Calculated properties

| crystal | symmetry | functional | K_0 [GPa] |
|---|---|---|---|
| Zn2CdSeTe2 | C222 | PET-OMat-S (machine-learned potential) | 47 |